Task: estimate the DFT-LDA result for tetragonal perovskite PbTiO3 (+4.5% uniaxial strain along [110]).
Answer: calculated Eg 1.49 eV

Measurements on unstrained BaFe2As2 (phase not stated) find a band gap of 0 eV (a metal, no gap).
Task: estimate the DFT (PBE) result for tetragonal BaFe2As2 (-1% biaxial strain in the (001) plane) (remark: doubtful).
Answer: calculated Eg 0.00 eV